Simulation summary

According to r2SCAN+rVV10 shifted to the HSE06 gap, CsNa2PuI6 [R3] has an ordinary refractive index at 589 nm of 1.85 and a n (E ∥ c, λ = 589 nm) of 1.86.
At the r2SCAN+U shifted to the HSE06 gap level, Li2NiP2O7 [P21] shows a refractive index at 589 nm approximately along c* of 1.61, a refractive index nb at 589 nm of 1.62 and a refractive index n at 10° from [100] (λ = 589 nm) of 1.62.
At the r2SCAN+rVV10 shifted to the HSE06 gap level, Tl2SnS3 [C2/m] shows a refractive index (589 nm, 32° from c) of 3.06, a refractive index nb at 589 nm of 3.21 and a refractive index n at 28° from [100] (λ = 589 nm) of 3.26.
At the r2SCAN+U shifted to the HSE06 gap level, CaNiNpO6 [C2/c] shows a refractive index (589 nm, 12° from c) of 2.21, a refractive index n at 15° from [100] (λ = 589 nm) of 2.54 and a refractive index at 589 nm for light polarized at 3° to b of 2.62.
According to r2SCAN+rVV10 shifted to the HSE06 gap, WOF4 [I4] has an ordinary refractive index at 589 nm of 1.71 and a n (E ∥ c, λ = 589 nm) of 1.86.
According to r2SCAN+rVV10 shifted to the HSE06 gap, K6H4S [Cmcm] has a real part of the refractive index for E ∥ a at 589 nm of 1.70, a refractive index nb at 589 nm of 1.74 and a n (E ∥ c, λ = 589 nm) of 1.72.
According to r2SCAN shifted to the HSE06 gap, Sr3LaV3O12 [Cm] has a refractive index nb at 589 nm of 2.01, a refractive index n at 40° from [100] (λ = 589 nm) of 2.01 and a refractive index (589 nm, 44° from c) of 2.05.
At the r2SCAN shifted to the HSE06 gap level, CaPtNpO6 [P-31c] shows an ordinary refractive index at 589 nm of 2.48 and a n (E ∥ c, λ = 589 nm) of 2.14.
At the r2SCAN shifted to the HSE06 gap level, Cs2CuH5 [I4mm] shows an ordinary refractive index at 589 nm of 1.81 and a n (E ∥ c, λ = 589 nm) of 1.84.
At the r2SCAN shifted to the HSE06 gap level, NbB5O10 [P21/c] shows a refractive index (589 nm, 22° from c) of 1.62, a refractive index n at 20° from [100] (λ = 589 nm) of 1.65 and a refractive index nb at 589 nm of 1.69.
At the r2SCAN shifted to the HSE06 gap level, HfTiCo2Bi2 [Pm] shows a refractive index n at 3° from [100] (λ = 589 nm) of 7.12, a refractive index nb at 589 nm of 7.17 and a refractive index at 589 nm approximately along c* of 7.36.
According to r2SCAN+U shifted to the HSE06 gap, Ca4Zn3FeSi8O24 [P1] has a refractive index n at 35° from [100] (λ = 589 nm) of 1.74, a refractive index at 589 nm for light polarized at 47° to b of 1.75 and a refractive index (589 nm, 47° from c) of 1.77.